First-principles data

Q: What does PBEsol give for Au$_2$GeSTe$_2$ (P3m1)?
A: The mean atomic volume is 22 Å³ per atom.

Q: What does HSE06 give for IrNiGe (P4/nmm)?
A: The calculated bandgap is 0.0 eV.

Q: What does AM05 give for MgMn3SeTe3 (C2)?
A: The formation energy per atom is -0.2 eV atom⁻¹.

Task: estimate the WC result for Ba$_3$SrPt$_2$I$_2$ (Pm) (remark: doubtful: it includes the strain energy of another functional's geometry).
Answer: formation energy per atom -1.2 eV atom⁻¹

Q: What does rSCAN give for TaZrWSi$_6$ (Fmm2)?
A: The formation energy per atom is -0.3 eV atom⁻¹.

Task: estimate the r2SCAN result for PdPt$_2$Bi$_2$ (R$\bar{3}$m) (-2% biaxial strain parallel to (0001)).
Answer: lowest optical phonon frequency at Γ (imaginary shown as negative) 79.89 cm-1

Q: What does PBEsol give for Ba$_2$SeTe (R3m)?
A: The structural energy difference relative to the R$\bar{3}$m form is 79.81 meV atom⁻¹.

Task: estimate the LDA result for aluminum vanadate (AlVO$_4$) (Cmcm).
Answer: formation energy per atom -3.0 eV atom⁻¹

Task: estimate the r2SCAN result for antiperovskite Sc$_3$InN (Pm$\bar{3}$m) (-1% axial strain in the [111] direction) (remark: without LO-TO splitting).
Answer: highest-frequency Γ mode without LO–TO splitting 482 cm-1

Task: estimate the r2SCAN result for Zr$_2$GeC (R3m) (in the unit cell of Ti$_2$GeC).
Answer: calculated bandgap 0.0 eV

Task: estimate the PBEsol result for RuNiCuAl$_3$ (Amm2).
Answer: density of states within about 0.2 eV of the Fermi energy 0.526 states/eV per atom, G$_{VRH}$ 68.53 GPa, modulus of elasticity (Hill average) 178.9 GPa, direction-averaged Drude plasma frequency 4.400 eV, ρ × λ (directional average) 10.96 10⁻¹⁶ Ω m² and isotropic Poisson ratio (VRH) 0.305

Q: What does r2SCAN+D3(BJ) give for 4H-SnS2 (P63mc) (+0.75% shear strain between [1-100] and [11-20])?
A: The lowest optical phonon frequency at Γ (imaginary shown as negative) is 26.15 cm-1.

Task: estimate the r2SCAN result for tellurium (Te) (P3$_1$21).
Answer: calculated bandgap 0.6 eV
When Te (P3121) is measured, the band gap is 0.34 eV (crystalline Te).

Q: What does PET-MAD-S 1.6 (machine-learned potential) give for VMoN (P4/nmm)?
A: The formation energy per atom is -0.8 eV atom⁻¹.

Task: estimate the LDA result for Ba$_3$Sc$_4$O$_9$ (R$\bar{3}$m) (remark: doubtful: it includes the strain energy of another functional's geometry).
Answer: formation energy per atom -3.6 eV atom⁻¹

Q: What does MACE-MPA-0 (machine-learned potential) give for MgY$_2$SiO$_6$ (I4/m)?
A: The lowest optical phonon frequency at Γ (imaginary shown as negative) is -174.4 cm-1.